First-principles data

At the PBEsol level, VNbO4 (I-4m2) (spins ferromagnetic) shows an average volume per atom of 12.0 A^3/atom.

According to revTPSS, NbRe2 (I4/mmm) has an average volume per atom of 15.6 A^3/atom.